{"compound": "gaseous RuO2(OH)", "system": "name: hydroxodioxoruthenium", "method": "G0W0@ωB97X-D3(BJ)//ωB97X-D3(BJ)", "remark": "not checked against measurements", "binding energy of occupied level 1 counted down from the HOMO, degenerate levels counted once [eV]": 10.2, "binding energy of occupied level 2 counted down from the HOMO, degenerate levels counted once [eV]": 10.3, "binding energy of occupied level 3 counted down from the HOMO, degenerate levels counted once [eV]": 10.4, "binding energy of occupied level 4 counted down from the HOMO, degenerate levels counted once [eV]": 12.2, "binding energy of occupied level 5 counted down from the HOMO, degenerate levels counted once [eV]": 12.5, "binding energy of occupied level 6 counted down from the HOMO, degenerate levels counted once [eV]": 12.8}